DFT results

PBE run on Al3 Li1 [No. 139], (100) facet, 10.1 Å film finished: work function = 4.04 eV
PBEsol run on Ir1 Na4 O4 [No. 87], (001) facet, 7.0 Å film finished: work function = 3.32 eV
PBEsol run on MgCuAl2, (001) film, about 7 Å thick, with Si for the outermost Al finished: work function = 3.58 eV
LDA run on ordered Hf0.5Ti0.5 [No. 5], (100) facet, 10.5 Å film finished: work function = 3.32 eV
SCAN run on 4H-Au [No. 194], (0001) facet, 4.8 Å film finished: work function = 5.62 eV; vs lab value: Au (Fm-3m): work function 5.1 eV (approximate value)
AM05 run on Ag1 Li3 [No. 225], (110) facet, 11.3 Å film finished: work function = 2.77 eV
LDA run on As2 Mo1 Nb1 [No. 11], (010) facet, 5.2 Å film finished: work function = 4.71 eV
PBE run on Li1 O3 Os1 [No. 167], (11-20) facet, 5.1 Å film finished: work function = 5.14 eV
PBEsol run on Ge1 Pt1 Ru1 Si1 [No. 4], (100) facet, 9.6 Å film finished: work function = 4.67 eV
WC run on rock-salt YBi [Fm-3m], (001) surface, 12.5 Å film finished: work function = 4.08 eV
r²SCAN run on orthorhombic NiGe [No. 62], (100) facet, 5.4 Å film finished: work function = 4.60 eV
PBE run on fcc Zr, (111) facet, 10.3 Å film finished: work function = 4.23 eV; vs lab value: Zr (P63/mmc): work function 4.1 eV (thermionic emission)
PBE run on La1 P2 Ru2 [No. 139], (101) facet, 7.6 Å film (remark: doubtful: the cells may differ in a second way, such as a distortion that only some of them made, so their differences needn't come from the stated change) finished: work function = 4.60 eV
LDA run on C1 Nb1, (001)-oriented slab, about 9 Å thick finished: work function = 3.90 eV
PBEsol run on C49 HfSi2 [No. 63], (001) facet, 5.5 Å film finished: work function = 4.40 eV; vs lab value: HfSi2 (Cmcm): work function 4.51 eV (298 K)
r2SCAN+rVV10+SOC run on Au1 Cu1 Sn2 [No. 164], (10-10) facet, 3.7 Å film finished: work function = 4.52 eV
r2SCAN+SOC run on Ac3 La1, (111)-oriented slab, about 9 Å thick, with Ag for the outermost Ac finished: work function = 3.01 eV
PBEsol run on PtNiSi2 [Pmn21], (100) surface, 3.5 Å film finished: work function = 5.00 eV
PBEsol run on Al2 Cu3 [No. 12], (001) facet, 10.3 Å film finished: work function = 4.49 eV
PBE+D3(BJ) run on Ge2 H1 Sn2, nanosheet, with F for the outermost H finished: work function = 7.10 eV
PBEsol run on Co1 Rh1 [No. 166], (11-20) facet, 5.2 Å film finished: work function = 4.62 eV
PBEsol run on Mn1 Se1, (001)-oriented slab, about 8 Å thick, with Zn for the outermost Mn finished: work function = 4.53 eV
PBE run on Ag2CuSn [P21/m], (010) surface, 4.6 Å film finished: work function = 4.35 eV
r²SCAN run on α-ZrSi [No. 62], (001) facet, 5.3 Å film finished: work function = 3.96 eV